1. amorphous HfO2 with 6.7 OH per nm², trimethylindium adsorbed on a full inhibitor layer of aniline (bound by aniline + OH* → C6H6N* + H2O; 4.2 per nm²), 1.19 nm² cell: rev-vdW-DF2//r²SCAN+rVV10 (remark: not checked against measurements; one patch of a glass that a learned potential made) adsorption energy for molecular (undissociated) adsorption, negative if favorable -0.53 eV